First-principles data

Li2Pd3B (P4332) | r2SCAN | interband ε2 (3 eV): 9.9 | interband ε2 (5 eV): 3.7
Ca₇Bi₃N₂ (I4/mmm) | r2SCAN+rVV10 | interband ε2 (0.5 eV): 13 | interband ε2 (0.75 eV): 11 | interband ε2 (1 eV): 6.3 | interband ε2 (1.25 eV): 3.6 | interband ε2 (1.5 eV): 1.2 | interband ε2 (2 eV): 0.51